First-principles data

Calculations on the aqueous cleavage of the Si-Si bond of Si(OH)3-SiH3 (a cluster model of silicon) by water (no further explicit waters, etchant at 1 mol/L, direct path with no adduct) with ωB97M-V/C-PCM//B3LYP-D4 (remark: this method missed its lab check; the change with temperature is unreliable) yield a base-10 logarithm of the per-bond Eyring rate (s⁻¹) in neat water at 80 °C of -10.1 and a base-10 logarithm of the per-bond Eyring rate (s⁻¹) in neat water at 160 °C of -6.6. Calculations on the aqueous cleavage of the Hf-O bond of Hf(OH)3-OSi(OH)3 (a cluster model of a silicate of Hf) by HF with H3O⁺ (3 further explicit waters, etchant at 1 mol/L, its parts already together, a path on which the metal first binds the new group) with PBE0-D3(BJ)/SMD//B3LYP-D4 (remark: this method missed its lab check; the change with temperature is unreliable; the metal has fewer neighbors than in many solids, so may react far more easily than its film; the metal may hold too few waters; ωB97M-V's barriers on metals are below measured ones; forms with a further bridge, which can be much lower, were left out) yield a base-10 logarithm of the per-bond Eyring rate in s⁻¹ at 80 °C and a pre-associated etchant concentration of 1 mol L⁻¹ of 2.6. With LC-ωPBE-D3(BJ)/SMD//B3LYP-D4, we obtain for the aqueous-phase reaction of H3PO4 with GeH(GeH3)2–OH (germanium cluster model) that breaks the Ge–O bond (3 further explicit waters, etchant at 1 mol/L, associative path) (remark: this method missed its lab check; the change with temperature is unreliable; rough, as its top isn't a saddle) a log10 of the pseudo-first-order Eyring rate constant per bond in s⁻¹ at 80 °C and 1 mol/L etchant of 4.8 and a log10 of the pseudo-first-order Eyring rate constant per bond in s⁻¹ at 160 °C and 1 mol/L etchant of 4.6. Calculations on the reaction in water in which the HO2⁻ anion oxidizes the Ge–H bond of GeH3-H (3 further explicit waters, etchant at 1 mol/L, one-step oxidation) with LC-ωPBE-D3(BJ)/SMD//B3LYP-D4 (remark: this method missed its lab check; the change with temperature is unreliable; ωB97M-V's barriers for Ge and SiGe are far above those from measured etch rates) yield a log10 of the pseudo-first-order Eyring rate constant per bond in s⁻¹ at 80 °C and 1 mol/L etchant of -12.3.